Calculated properties

With PBEsol ΔSCF on r2SCAN+rVV10 geometries, we obtain for a C atom (in a molecule with no bond to the surface; bonded to 2 H, C and Ru; one of 2 alike) of intact adsorbed (2,4-dimethylpentadienyl)(ethylcyclopentadienyl)ruthenium on amorphous SiO₂ with 4.1 OH groups/nm² (0.69 nm⁻² coverage) (remark: its lab check passed, but had no case like this; one small patch, and a learned potential made the glass; the surface is metastable, as it has a lower form) a C 1s binding energy (referenced to the vacuum level of the adsorbate-free surface, calibrated to one measured line) of 289.33 eV.
With PBEsol ΔSCF on r2SCAN+rVV10 geometries, we obtain for a C atom (in C12H10Mo; bonded to 2 C and Mo, and to 2 Ru of the surface; one of 2 alike) of reacted Mo(C6H6)2 (split into C12H10Mo (on Ru) and 2 × H (on Ru)) on pristine Ru(0001) (0.99 nm⁻² coverage) (remark: its lab check passed, but had no case like this; other products may be lower) a C 1s core-level binding energy (CLBE, Fermi-level reference, aligned to one measured peak) of 284.29 eV.